Calculated properties

formula; space group; system; method; remark; result
bilayer of a-ZrO₂ on top of a-Al₂O₃; -; "O atom (bonded to 1 Al at 1.86 Å and 2 Zr at 2.05 to 2.13 Å; 2.9 Å from the defect's centre; 1.6 Å into the amorphous ZrO2 from the interface) at an O vacancy (charge +1; spin moment 1 μB; 3.1 Å into the amorphous ZrO2 from the interface) in a stack"; DFT-HSE06; "one small model of the interface; includes a wider rearrangement of the stack"; q_IAO(O) in the ground state -0.83 e
BuSH adsorbed on bare RuO2(110); -; coverage 0.85 per nm², intact; vdW-DF2; at best metastable, as a reacted form is lower in r2SCAN+rVV10; d_min(S_ads-Ru_surf) 2.54 Å
amorphous Ga-Zn oxide (Ga:Zn = 1:5); -; O atom (neighbours Zn at 1.93 Å (which has 4 O), Zn at 1.97 Å (4 O), Zn at 2.02 Å (4 O), Zn at 2.05 Å (4 O)), defect-free, quenched sample 2; r²SCAN ΔSCF; "not checked against measurements; a learned potential made the glass"; oxygen 1s core-level binding energy minus its mean value in the film without defects 0.47 eV
am-In₂O₃; -; In atom (bonded to 5 O at 2.04 to 2.22 Å), undefected host, quenched structure no. 2; LAK on r²SCAN geometries; "such values missed their lab check, which had only other elements; a learned potential made the glass"; indium-115 quadrupolar coupling C_Q -185 MHz
5-layer stack of WSe2 in AbA CaC AbA BaB AcA stacking; -; bottom-up stacking notation, uppercase anions; rev-vdW-DF2 with spin-orbit coupling; not checked against measurements; "difference in mean electrostatic potential at the atomic sites (layer 2 minus layer 1, counted from the bottom) 59.6 mV; difference in mean electrostatic potential at the atomic sites (layer 3 minus layer 2, counted from the bottom) -50.5 mV; difference in mean electrostatic potential at the atomic sites (layer 4 minus layer 3, counted from the bottom) -1.9 mV; difference in mean electrostatic potential at the atomic sites (layer 5 minus layer 4, counted from the bottom) -60.0 mV"
perovskite cell of 8 BaZrO₃ units with 1 of its barium atoms replaced by calcium; -; stress-free, space group Pm, pseudocubic axes a ≤ b ≤ c; r²SCAN+rVV10; "this method missed its lab check; the cell is polar, so this may be a frozen ferroelectric's response"; "soft-mode frequency along the a axis 121 cm⁻¹; soft-mode frequency ω_s in the b direction 125 cm⁻¹; frequency of the soft mode polarized along c 213 cm⁻¹; Δε_soft/ε_ion along a 0.29; fractional soft-mode contribution to ε_ion along b 0.14; relative contribution of the soft mode to the lattice dielectric constant along c 0.42"
an isolated pair of neutral Ni and Y atoms; -; lowest electronic state found, head-on collision, by centre-of-mass energy; scalar-relativistic r²SCAN; not checked against measurements; "classical turning point at 1 eV 1.632 Å; classical turning point at 3 eV 1.560 Å; classical turning point at 10 eV 1.418 Å; classical turning point at 30 eV 1.236 Å; classical turning point at 100 eV 1.005 Å; classical turning point at 300 eV 0.799 Å"
orthorhombic titanium disilicide (TiSi₂); Fddd; Ti_{Si} defect, axes labelled so that c > b > a; PBEsol + defect scattering theory; not checked against measurements; isotropic average of the dilute-limit defect resistivity per at.% 27.8 μΩ cm per at.%
hexagonal 2H-MoSe₂ (P63/mmc) with Se sites 1.56% occupied by As (5.0×10²⁰ dopants/cm³); -; layered crystal in bulk form, neutral dopant superlattice, r2SCAN+rVV10 cell parameters of the undoped host, SOC excluded; TASK on r²SCAN+rVV10 geometries; "the same calculation in HSE06 missed its lab check; the sampled k-points may miss some valleys"; "hole optical effective mass 1.02 m_e; unscreened plasma frequency 0.827 eV"
reaction of [TaO(OH)₃(H₂O)₂] with C₂H₅NO₂ in water to give [TaO(C₂H₄NO₂)(OH)₂(H₂O)] and 2 H₂O; -; ligand, in any protonation state: glycinate; DLPNO-CCSD(T)/CBS//B3LYP-D4 plus ωB97M-V/SMD solvation with no outer waters; not checked against measurements, and ωB97M-V/SMD's mean absolute error on binding constants is 8.1 log units; log_10 K (25 °C) 7.1
sandwich of non-crystalline HfO₂ between TiN(001) slabs (oxygen content raised by 5.2 atoms per nm²); -; "N atom (bonded to 4 Ti at 1.98 to 2.07 Å; 2.2 Å from the defect's centre; in the electrode's outer plane) at a Ti vacancy (in the electrode's outer plane) in a stack"; LAK ΔSCF on r²SCAN geometries; "atoms' shifts narrowly missed their lab check; one small model of the interface; the stack has a lower, rebuilt form; atoms move off their sites"; N 1s core-level shift relative to the same atom in the defect-free structure -0.49 eV
gas-phase ion-pair formation e⁻ + TaMeCl → TaCl⁺ + CH3⁻ + e⁻; -; -; B2GP-PLYP-D3(BJ)//ωB97X-D3(BJ); "not checked against measurements; a ground state's spin is unsure"; thermochemical onset at 0 K 10.48 eV
the gas-phase dissociative ionization e⁻ + BCl2(NMe2) → BCl2⁺ + NMe2 + 2 e⁻; -; -; B2GP-PLYP-D3(BJ)//ωB97X-D3(BJ); not checked against measurements; thermochemical onset at 0 K 12.65 eV
CH3CH2CHC adsorbed on Si-terminated ZrSi2(021) (axes c < a < b); -; -; optB88-vdW//rev-vdW-DF2; the same calculation in rev-vdW-DF2 missed its lab check; ΔE_f [CH₄(g)/H₂(g) reference] 3.11 eV
Cl substituting for Sc at the Σ5 (310)[001] symmetric tilt grain boundary in L12 Al3Sc; -; one solute atom per 1.06 nm²; DFT-PBEsol; not checked against measurements; free-surface minus interface segregation energy per solute atom (Rice-Wang, negative = embrittling), with the most stable site on either fracture surface -2.77 eV
4H-silicon carbide; P6₃mc; (Ti_{Si}–V_{C}) defect complex, 4H polytype, charge -1, spin 1/2, on the hexagonal site of C and the quasi-cubic site of Si, about Cs symmetry, nucleus: C with 4 Si at 1.88 to 1.90 Å, 6.33 Å from the atom with the most spin, mean of 2 alike; DFT-HSE06; -; "¹³C Fermi contact term a 6.47 MHz; anisotropic ¹³C HFC A_aniso (A∥ = A_iso + 2A_aniso) 0.85 MHz; N↑ − N↓ in the atom's Voronoi cell 0.009 electrons; atomic s spin population ρ_s (PAW sphere) 0.001 electrons; p contribution to the site's PAW-sphere spin magnetisation 0.004 electrons"
orthorhombic LuCu₂; Imma; structure optimized with r2SCAN, axes chosen so that c > b > a; r²SCAN + Boltzmann transport with a constant mean free path; "this method missed its lab check; the bands' parts of the mean Hall coefficient nearly cancel, so unequal scattering could change even its sign"; "ordinary Hall coefficient R_0 at 295 K in a weak field parallel to a (negative for electron-like carriers) -0.825 ×10⁻¹⁰ m³/C; ordinary low-field Hall coefficient R_H for B ∥ b at 295 K (negative for electrons) 0.870 ×10⁻¹⁰ m³/C; ordinary Hall resistivity per unit field ρ_H/B at 295 K for weak B along c (negative for electron-like conduction) 1.39 ×10⁻¹⁰ m³/C; ordinary ⟨R_H⟩ (295 K, B → 0, orientation average) 0.479 ×10⁻¹⁰ m³/C"
the reaction Al(CH3)3F* → Al(CH3)3* + F* on Al/Ir-terminated IrAl(110); -; -; harmonic transition-state theory on optB88-vdW//rev-vdW-DF2; the same calculation in rev-vdW-DF2 missed its lab check on barriers; "log10 k_fwd (s⁻¹) at 200 °C -5.5; log10 k_fwd (s⁻¹) at 300 °C -2.2; log10 k_fwd (s⁻¹) at 400 °C 0.1"
the reaction Ru(CH2CHCH2)2(cod)* → Ru(CH2CHCH2)(cod)* + CH2CHCH2* on Ru(0001); -; cod: 1,5-cyclooctadiene; r²SCAN+rVV10//rev-vdW-DF2; this method puts whole depositions too far uphill; ΔE_rxn (species adsorbed separately) -2.73 eV
Σ3 (110)//(114) asymmetric [11̄0] tilt boundary of a rock-salt TiC bicrystal; -; -; DFT-r2SCAN; "not checked against measurements; may depend on the cell's size"; separation energy 4.67 J/m^2
MeNH2 adsorbed on hydroxylated anatase TiO2(001), with 4.7 terminal OH per nm²; -; non-dissociative adsorption, θ = 0.78 nm⁻²; r²SCAN+rVV10; "the real surface's reconstruction is left out; at best metastable, as a reacted form is lower in r2SCAN+rVV10"; "net QTAIM charge of the adsorbate 0.15 e; adsorption-induced vacuum level shift -0.59 eV"
gaseous Sn(OMe)2⁻; -; doublet, anion of: dimethoxotin; ωB97X-D3(BJ); -; "center-to-ligand Sn-O separation 2.072 Å; O–Sn–O angle 94 °"
AsH₃ on W(110) precovered with 0.5 ML O in threefold hollow sites, (2×1) cell; -; non-dissociative adsorption, θ = 0.88 nm⁻²; rev-vdW-DF2; at best metastable, as a reacted form is lower in r2SCAN+rVV10; d_min(As_ads-W_surf) 2.65 Å
the aqueous conversion of [Ga(NH3)3(OH)(H2O)2]²⁺ (octahedral, singlet) to [Ga(NH3)3(OH)]²⁺ (tetrahedral, singlet); -; balanced by liquid water; PBE0-D3(BJ)/SMD//B3LYP-D4 with no outer waters; not checked against measurements; ΔG° at 25 °C -10.1 kJ mol⁻¹